First-principles data

* Al2PbBr6 (No. 146): rVV10 bulk elastic modulus 12 GPa
* Ba3Ti2S7 (No. 139): LDA near-Fermi-level density of states (DOS, window half-width ≈ 0.4 eV) 0.273 states/eV per atom
* TiPdPb (No. 216), fixed TiPdSn cell: GGA-PBEsol computed band gap 0.4 eV
* TaNb2N3 (No. 38): optB88-vdW near-Fermi-level density of states (DOS, window half-width ≈ 0.2 eV) 0.090 states/eV per atom
* Pb3CdSSe3 (No. 160): HSE computed smallest direct gap 1.000 eV
* LaAgGa2 (No. 166): PET-OMAD-S (machine-learned potential) arithmetic mean of the Voigt and Reuss shear moduli 27.10 GPa, E_VRH 71.55 GPa, elastic tensor component C11 127.1 GPa, elastic tensor component C12 51.84 GPa, elastic tensor component C13 48.61 GPa, elastic tensor component C33 71.62 GPa
* Sr2H4SeS3 (No. 8), -1% strain applied along the [001] axis: HSE06+D3(BJ) computed band gap 4.2 eV
* BaGeO3 (No. 19): EV93 direction-averaged optical dielectric constant 3.155, polarization-averaged long-wavelength refractive index 1.776 [experiment: BaGeO3 (hexagonal): refractive index 1.678 (at 589 nm, least principal value)]
* NbOFBr2 (No. 5): rVV10 hole eff. mass (directional harmonic avg.) 1.664 mₑ, arithmetic mean of the Voigt and Reuss shear moduli 9.67 GPa, E_VRH 24.67 GPa, isotropic Poisson ratio (VRH) 0.275
* Na2V2Br5Cl (No. 38): HISS (remark: not the ground state) electron effective mass 0.42 mₑ
* LaMn2AlGaB (No. 99): LDA volume 15 Å³ per atom
* FrCsAgInCl6 (No. 216): r²SCAN+D3(BJ) maximum phonon frequency at Γ (simulation cell) 286.5 1/cm, formation energy referenced to the Fm-3m phases of Fr2AgInCl6 and Cs2AgInCl6 0.208 meV/atom
* CdSn3O4 (No. 38), ε_biax = -1% in the (001) plane: vdW-DF2 computed band gap 0.4 eV
* GaNbO4 (No. 216), +0.75% strain applied along the [110] axis: N12 (remark: without LO-TO splitting) ω_max(Γ) 1017 1/cm
* antifluorite Mg2Si, +3% shear deformation between [001] and [110]: HSE computed band gap 0.4 eV [experiment: unstrained Mg2Si (Fm-3m): band gap 0.78 eV (0 K)]
* corundum-type V2O3 (No. 167), ε_biax = -2.4% in the (10-10) plane: GGA-PBEsol net magnetic moment μ 0.4 Bohr magnetons per atom
* W2IrNi (Pmm2), +3% uniaxial strain along [100]: GGA-PBEsol (remark: without LO-TO splitting) ω_max(Γ) 228 1/cm
* YAl (No. 63): PET-OMat-S (machine-learned potential) (remark: without LO-TO splitting) ω_max(Γ) 321 1/cm
* TaCu2 (No. 69): PET-OMat-S (machine-learned potential) bulk elastic modulus 153 GPa
* BeMg2ZnTe4 (No. 111): HSE computed band gap 2.7 eV
* YTaGa (No. 129): r²SCAN ρ_ab (phonon-limited, 300 K) 17.06 uOhm cm, c-axis resistivity due to electron-phonon scattering at 300 K 267.8 uOhm cm, electron-phonon coupling constant λ 0.225, electron MFP at 300 K 9.215 nm
* Ge3S3Se2Te (No. 156): rVV10 volume 23 Å³ per atom
* TiAgAl6 (P4/mmm), on the lattice of TiCuAl6: r²SCAN near-Fermi-level density of states (DOS, window half-width ≈ 0.2 eV) 0.525 states/eV per atom
* TaTiMn4 (No. 216): GGA-PBEsol volumetric mass density 9.958 g/cm3, mean nearest-neighbor separation 2.497 Å, lattice parameter along the a axis 6.688 Å, ⟨d⟩ from the Ta site to its 16 NNs 2.804 Å
* GaBiS2 (No. 13): optB88-vdW (remark: doubtful: it includes the strain energy of another functional's geometry) E_form -0.6 eV/atom
* Pb4S2SeTe (No. 99), +1.5% strain applied along the [100] axis: MS-PBEl ΔE vs. the undeformed cell 1.151 meV/atom, uniaxial stress σ (positive in tension) 0.777 GPa
* TiNiCuAl (No. 216), ε_biax = +1% in the (001) plane: HSE near-Fermi-level density of states (DOS, window half-width ≈ 0.2 eV) 0.330 states/eV per atom, average v_F 4.284 10⁵ m/s, ΔE vs. the undeformed cell 1.408 meV/atom, mean in-plane normal stress in the tension-positive convention 1.709 GPa
* CaBeZnTe3 (No. 156): PET-MAD-S 1.6 (machine-learned potential) (remark: doubtful: the cell is unstable against strain in DFT) elastic tensor component C11 54.52 GPa, elastic tensor component C12 28.51 GPa, elastic tensor component C13 22.53 GPa, elastic tensor component C33 97.03 GPa, elastic tensor component C44 -79.18 GPa
* IrPdSi (No. 216): GGA-PBEsol bulk elastic modulus 232 GPa
* VW (Fd-3m), 2 + 2 superlattice: GGA-PBEsol room-temperature resistivity 7 uOhm cm
* SrAl2S4 (No. 97), ε_biax = -0.8% in the (110) plane: r²SCAN (remark: without LO-TO splitting) ω_max(Γ) 524 1/cm
* Ga4In2PSb5 (No. 156), ε_biax = +1.2% in the (11-20) plane: r²SCAN min. optical phonon freq. at Γ (imag. as negative) 27.33 1/cm